First-principles data

Ba3MnO4 (P-1); r2SCAN+U; net magnetization 0.00 μB/atom
rock-salt MgSe (Fm-3m); DFT-PBE; net magnetization 0.00 μB/atom